Simulation summary

Within harmonic transition-state theory on r²SCAN+rVV10//rev-vdW-DF2, NH* + O* → OH* + N* on Ir(100) (remark: the same calculation in rev-vdW-DF2 missed its lab check on barriers) is found to have a log10 of the forward rate coefficient in s⁻¹ per surface site at 200 °C, for unit coverages of the reactants of 8.1, a log10 of the forward rate coefficient in s⁻¹ per surface site at 300 °C, for unit coverages of the reactants of 8.9, a log10 of the forward rate coefficient in s⁻¹ per surface site at 400 °C, for unit coverages of the reactants of 9.4 and a log10 of the backward rate constant in site⁻¹ s⁻¹ at 300 °C and unit coverages of 10.6. the reaction NH2* + O* → NH* + OH* on Al/Cu-terminated θ-CuAl2(101) was studied in harmonic transition-state theory on r²SCAN+rVV10//rev-vdW-DF2 (remark: the same calculation in rev-vdW-DF2 missed its lab check on barriers), where its log10 of the forward rate coefficient in s⁻¹ per surface site at 200 °C, for unit coverages of the reactants equals -3.1, its log10 of the forward rate coefficient in s⁻¹ per surface site at 300 °C, for unit coverages of the reactants equals -0.4, its log10 of the forward rate coefficient in s⁻¹ per surface site at 400 °C, for unit coverages of the reactants equals 1.5 and its log10 of the backward rate constant in site⁻¹ s⁻¹ at 300 °C and unit coverages equals 6.3. Within harmonic transition-state theory on optB88-vdW//rev-vdW-DF2, Ru(PF3)5* dissociation into Ru(PF3)4* and PF3* on H-precovered Ru(0001) (7.5 H/nm²) (1.59 nm² cell) (remark: the same calculation in rev-vdW-DF2 missed its lab check on clean surfaces' barriers; the barrier may be too high, as the path starts above the reactants' lowest state; no saddle was found on the path; may be too fast, as any rise to the separated fragments isn't counted) is found to have a log10(kf/s⁻¹) at 200 °C of -0.3, a log10(kf/s⁻¹) at 300 °C of 1.8, a log10(kf/s⁻¹) at 400 °C of 3.3 and a decadic logarithm of the reactive sticking coefficient at 300 °C in the absence of blocking by the layer of -9.2. the reaction MoCl5* → MoCl4* + Cl* on Mo(321) precovered with 7.2 CH3 per nm² (1.11 nm² cell) was studied in harmonic transition-state theory on optB88-vdW//rev-vdW-DF2 (remark: the same calculation in rev-vdW-DF2 missed its lab check on clean surfaces' barriers; the layer rearranges into a higher form than its reference, and a lower one may exist; the search may have missed a lower arrangement of the layer; may be too fast, as any rise to the separated fragments isn't counted), where its log10(kf/s⁻¹) at 200 °C equals 10.3, its log10(kf/s⁻¹) at 300 °C equals 10.7, its log10(kf/s⁻¹) at 400 °C equals 11.0 and its decadic logarithm of the reactive sticking coefficient at 300 °C in the absence of blocking by the layer equals 0.0. Within harmonic transition-state theory on optB88-vdW//rev-vdW-DF2, Al(CH3)2Cl* + RuCl2(CO)3* → Al(CH3)2Cl2* + RuCl(CO)3* on RuAl(110) (Al/Ru termination) (remark: the same calculation in rev-vdW-DF2 missed its lab check on barriers; a lower minimum lies just before the saddle; only an estimate, as no saddle converged; further bonds break past the saddle) is found to have a log10 of the forward rate coefficient in s⁻¹ per surface site at 200 °C, for unit coverages of the reactants of 12.9, a log10 of the forward rate coefficient in s⁻¹ per surface site at 300 °C, for unit coverages of the reactants of 12.7 and a log10 of the forward rate coefficient in s⁻¹ per surface site at 400 °C, for unit coverages of the reactants of 12.5. the reaction Cu(CF3C(O)CC(CF3)O)(hfac)* → Cu(hfac)* + CF3C(O)CC(CF3)O* on Al/Cu-terminated η2-CuAl(001) (axes b < c < a) (hfac: hexafluoroacetylacetonate) was studied in harmonic transition-state theory on RPBE//rev-vdW-DF2 (remark: only an estimate, as no saddle converged), where its log10(kf/s⁻¹) at 200 °C equals 4.2, its log10(kf/s⁻¹) at 300 °C equals 5.7, its log10(kf/s⁻¹) at 400 °C equals 6.7 and its log10 of the backward rate constant in site⁻¹ s⁻¹ at 300 °C and unit coverages equals -0.7. the reaction ScI* + H* → Sc* + HI* on Sc/Si-terminated ScSi(010) (axes c < a < b) was studied in harmonic transition-state theory on rev-vdW-DF2 (remark: this method missed its lab check on barriers; a lower minimum lies just before the saddle; the saddle is mainly another motion than the bond's breaking), where its log10 of the forward rate coefficient in s⁻¹ per surface site at 200 °C, for unit coverages of the reactants equals -15.9, its log10 of the forward rate coefficient in s⁻¹ per surface site at 300 °C, for unit coverages of the reactants equals -10.7 and its log10 of the forward rate coefficient in s⁻¹ per surface site at 400 °C, for unit coverages of the reactants equals -7.1. the reaction TiCl4* + Al* → TiCl3* + AlCl* on Al-terminated Al3Ti(110) precovered with 17.1 Al per nm² (1.4 nm² cell) was studied in harmonic transition-state theory on rev-vdW-DF2 (remark: this method missed its lab check on clean surfaces' barriers; includes a transfer of charge that depends on the cell, and is probably overstated; the surface itself rearranges; the layer rearranges into a higher form than its reference, and a lower one may exist; the path may rise further; only an estimate, as no saddle converged; may be too fast, as any rise to the separated fragments isn't counted), where its log10 of the forward rate coefficient in s⁻¹ per surface site at 200 °C, for unit coverages of the reactants equals 9.9, its log10 of the forward rate coefficient in s⁻¹ per surface site at 300 °C, for unit coverages of the reactants equals 10.4 and its log10 of the forward rate coefficient in s⁻¹ per surface site at 400 °C, for unit coverages of the reactants equals 10.7. Within harmonic transition-state theory on optB88-vdW//rev-vdW-DF2, the surface step SiF3N(CH3)2* → N(CH3)2* + SiF3* on molybdenum/silicon-terminated tetragonal MoSi2(110) (remark: the same calculation in rev-vdW-DF2 missed its lab check on barriers; DFT didn't follow the whole path) is found to have a log10(kf/s⁻¹) at 200 °C of 7.6, a log10(kf/s⁻¹) at 300 °C of 8.4, a log10(kf/s⁻¹) at 400 °C of 8.9, a log10 of the backward rate constant in site⁻¹ s⁻¹ at 300 °C and unit coverages of 1.9 and a log10 of the reactive uptake coefficient per gas-surface collision at T = 300 °C of -2.9. surface decomposition of PF2* to PF* + F* on the Al termination of NiAl(100) was studied in harmonic transition-state theory on optB88-vdW//rev-vdW-DF2 (remark: the same calculation in rev-vdW-DF2 missed its lab check on barriers; an adsorbate has partly split; further bonds break past the saddle), where its log10(kf/s⁻¹) at 200 °C equals 12.7, its log10(kf/s⁻¹) at 300 °C equals 12.8 and its log10(kf/s⁻¹) at 400 °C equals 12.8. the fragmentation of adsorbed Si3H8 into adsorbed SiH3SiH2SiH2 and one hydrogen adatom on the Si-terminated (112) face of tetragonal WSi2 with silicon predeposited at an areal density of 14.5 atoms/nm² (1.24 nm² cell) was studied in harmonic transition-state theory on r²SCAN+rVV10//rev-vdW-DF2 (remark: the same calculation in rev-vdW-DF2 missed its lab check on clean surfaces' barriers; the surface itself rearranges; the layer rearranges into a lower form than its reference; an adsorbed state may be short-lived; the barrier may be far too high, as the path may not begin at the reactant's lowest pose; the search may have missed a lower arrangement of the layer), where its log10(kf/s⁻¹) at 200 °C equals 5.0, its log10(kf/s⁻¹) at 300 °C equals 6.2 and its log10(kf/s⁻¹) at 400 °C equals 7.0. the reaction Hf(CH3O)(MeCp)2* → Hf(MeCp)2* + CH3O* on Hf/N-terminated HfN(100) was studied in harmonic transition-state theory on RPBE//rev-vdW-DF2, where its log10(kf/s⁻¹) at 200 °C equals 5.4, its log10(kf/s⁻¹) at 300 °C equals 6.8, its log10(kf/s⁻¹) at 400 °C equals 7.8 and its log10 of the backward rate constant in site⁻¹ s⁻¹ at 300 °C and unit coverages equals 2.8. Within harmonic transition-state theory on RPBE//rev-vdW-DF2, the reaction CH3C(C)O* → CH3CO* + C* on Pt(111) is found to have a log10(kf/s⁻¹) at 200 °C of -0.1, a log10(kf/s⁻¹) at 300 °C of 2.2, a log10(kf/s⁻¹) at 400 °C of 3.7 and a log10 of the backward rate constant in site⁻¹ s⁻¹ at 300 °C and unit coverages of 5.5. Within harmonic transition-state theory on rev-vdW-DF2, the reaction Co(PF3)4* → Co(PF3)3* + PF3* on Co/Si-terminated CoSi2(110) (remark: this method missed its lab check on barriers) is found to have a log10(kf/s⁻¹) at 200 °C of 7.2, a log10(kf/s⁻¹) at 300 °C of 7.9, a log10(kf/s⁻¹) at 400 °C of 8.4 and a log10 of the backward rate constant in site⁻¹ s⁻¹ at 300 °C and unit coverages of -16.8. Within harmonic transition-state theory on optB88-vdW//rev-vdW-DF2, the reaction hfac* → CF3C(O)CC(CF3)O* + H* on Rh(100) (hfac: hexafluoroacetylacetonate) (remark: the same calculation in rev-vdW-DF2 missed its lab check on barriers) is found to have a log10(kf/s⁻¹) at 200 °C of 7.4, a log10(kf/s⁻¹) at 300 °C of 8.4, a log10(kf/s⁻¹) at 400 °C of 9.1 and a log10 of the backward rate constant in site⁻¹ s⁻¹ at 300 °C and unit coverages of 5.2. Within harmonic transition-state theory on RPBE//rev-vdW-DF2, the elementary step SiH3CH3* → SiH2CH3* + H* on the Si termination of Mo3Si(110) at 5.9 nm⁻² I precoverage (1.35 nm² cell) (remark: the layer rearranges into a higher form than its reference, and a lower one may exist; getting through the layer probably has a higher barrier; the reactant is unbound in this method, so this means little) is found to have a log10(kf/s⁻¹) at 200 °C of -1.1, a log10(kf/s⁻¹) at 300 °C of 0.9 and a log10(kf/s⁻¹) at 400 °C of 2.3. Within harmonic transition-state theory on optB88-vdW//rev-vdW-DF2, the reaction Ti(NH2)Cp2* → TiCp2(NH)* + H* on N/Ti-terminated TiN(100) (remark: the same calculation in rev-vdW-DF2 missed its lab check on barriers) is found to have a log10(kf/s⁻¹) at 200 °C of 3.2, a log10(kf/s⁻¹) at 300 °C of 4.9, a log10(kf/s⁻¹) at 400 °C of 6.1 and a log10 of the backward rate constant in site⁻¹ s⁻¹ at 300 °C and unit coverages of 6.2. Within harmonic transition-state theory on rev-vdW-DF2, SiFI2* → SiI2* + F* on Si-terminated HfSi(210) (b < c < a) (remark: this method missed its lab check on barriers) is found to have a log10(kf/s⁻¹) at 200 °C of 5.5, a log10(kf/s⁻¹) at 300 °C of 6.7, a log10(kf/s⁻¹) at 400 °C of 7.6 and a log10 of the backward rate constant in site⁻¹ s⁻¹ at 300 °C and unit coverages of 4.8. Within harmonic transition-state theory on r²SCAN+rVV10//rev-vdW-DF2, the reaction Zr(CH3)2(Cp)* → Zr(CH3)2* + (Cp)* on Si-terminated ZrSi2(021) (axes c < a < b) (remark: the same calculation in rev-vdW-DF2 missed its lab check on barriers; only an estimate, as no saddle converged) is found to have a log10(kf/s⁻¹) at 200 °C of -10.2, a log10(kf/s⁻¹) at 300 °C of -6.2, a log10(kf/s⁻¹) at 400 °C of -3.3 and a log10 of the backward rate constant in site⁻¹ s⁻¹ at 300 °C and unit coverages of 0.3. ZrHF3* dissociation to ZrF3* + H* on the (110) face of Al-terminated D0₂₃ (ZrAl3-type) ZrAl3 was studied in harmonic transition-state theory on r²SCAN+rVV10//rev-vdW-DF2 (remark: the same calculation in rev-vdW-DF2 missed its lab check on barriers), where its log10(kf/s⁻¹) at 200 °C equals 5.8, its log10(kf/s⁻¹) at 300 °C equals 7.2, its log10(kf/s⁻¹) at 400 °C equals 8.3 and its log10 of the backward rate constant in site⁻¹ s⁻¹ at 300 °C and unit coverages equals 11.3. Within harmonic transition-state theory on r²SCAN+rVV10//rev-vdW-DF2, the reaction SiClI3* → SiI3* + Cl* on Si-terminated Mo5Si3(110) (remark: the same calculation in rev-vdW-DF2 missed its lab check on barriers) is found to have a log10(kf/s⁻¹) at 200 °C of 4.9, a log10(kf/s⁻¹) at 300 °C of 6.3, a log10(kf/s⁻¹) at 400 °C of 7.3, a log10 of the backward rate constant in site⁻¹ s⁻¹ at 300 °C and unit coverages of 4.1 and a log10 of the reactive uptake coefficient per gas-surface collision at T = 300 °C of 0.0. SiHCl3* dissociation to SiHCl2* + Cl* on the Ru/Si termination of CsCl-type RuSi(110), Cl-precovered at 7.2 nm⁻² (0.97 nm² cell) was studied in harmonic transition-state theory on r²SCAN+rVV10//rev-vdW-DF2 (remark: the same calculation in rev-vdW-DF2 missed its lab check on clean surfaces' barriers; the surface itself rearranges; the layer rearranges into a higher form than its reference, and a lower one may exist; DFT didn't follow the whole path), where its log10(kf/s⁻¹) at 200 °C equals -6.6, its log10(kf/s⁻¹) at 300 °C equals -3.5, its log10(kf/s⁻¹) at 400 °C equals -1.3 and its decadic logarithm of the reactive sticking coefficient at 300 °C in the absence of blocking by the layer equals -16.2. the reaction Si3H8* → SiH3SiH2* + SiH3* on Co/Si-terminated CoSi(100) precovered with 1.9 (EtCp) per nm² (1.56 nm² cell) was studied in harmonic transition-state theory on optB88-vdW//rev-vdW-DF2 (remark: the same calculation in rev-vdW-DF2 missed its lab check on clean surfaces' barriers; it may split as it lands), where its log10(kf/s⁻¹) at 200 °C equals 8.6, its log10(kf/s⁻¹) at 300 °C equals 9.3 and its log10(kf/s⁻¹) at 400 °C equals 9.8. the elementary step CpAl(CH3CH(CH2)CH3)2* → CpAl(CH3CH(CH2)CH3)* + CH3CH(CH2)CH3* over CoAl(110) with mixed Al/Co termination was studied in harmonic transition-state theory on rev-vdW-DF2 (remark: this method missed its lab check on barriers; an adsorbate's ring lies on the surface, and has nearly left its metal), where its log10(kf/s⁻¹) at 200 °C equals 8.4, its log10(kf/s⁻¹) at 300 °C equals 9.1 and its log10(kf/s⁻¹) at 400 °C equals 9.6. the Ni(CH2CHCH2)(CH2CHCH)* → Ni(CH2CHCH2)* + CH2CHCH* step on the Ni/Si-terminated NiSi(010) slab (bulk axes ordered b < a < c) was studied in harmonic transition-state theory on r²SCAN+rVV10//rev-vdW-DF2 (remark: the same calculation in rev-vdW-DF2 missed its lab check on barriers), where its log10(kf/s⁻¹) at 200 °C equals 6.0, its log10(kf/s⁻¹) at 300 °C equals 7.2, its log10(kf/s⁻¹) at 400 °C equals 8.1 and its log10 of the backward rate constant in site⁻¹ s⁻¹ at 300 °C and unit coverages equals -2.3. the reaction SiH2I2* → SiHI2* + H* on Si-terminated MnP-type RhSi(011) (axes b < a < c) precovered with 4.4 CH2CHCH2 per nm² (1.58 nm² cell) was studied in harmonic transition-state theory on RPBE//rev-vdW-DF2 (remark: the barrier may be too low, as DFT didn't follow the whole path; the reactant is unbound in this method, so this means little), where its log10(kf/s⁻¹) at 200 °C equals -10.0, its log10(kf/s⁻¹) at 300 °C equals -6.0 and its log10(kf/s⁻¹) at 400 °C equals -3.2. Within harmonic transition-state theory on rev-vdW-DF2, the reaction TiCpCl2* → TiCl2* + (Cp)* on Si/Ti-terminated C54-TiSi2(131) (axes a < b < c) (remark: this method missed its lab check on barriers; the barrier may be too low, as DFT didn't follow the whole path; a much lower path may exist; DFT didn't follow the whole path) is found to have a log10(kf/s⁻¹) at 200 °C of 0.4, a log10(kf/s⁻¹) at 300 °C of 2.6, a log10(kf/s⁻¹) at 400 °C of 4.2 and a log10 of the backward rate constant in site⁻¹ s⁻¹ at 300 °C and unit coverages of 0.0. Within harmonic transition-state theory on RPBE//rev-vdW-DF2, the reaction Ta(NH2)Cp2* → TaCp2(NH)* + H* on N-terminated ε-TaN(10-11) is found to have a log10(kf/s⁻¹) at 200 °C of 2.3, a log10(kf/s⁻¹) at 300 °C of 4.4, a log10(kf/s⁻¹) at 400 °C of 5.8 and a log10 of the backward rate constant in site⁻¹ s⁻¹ at 300 °C and unit coverages of -3.8.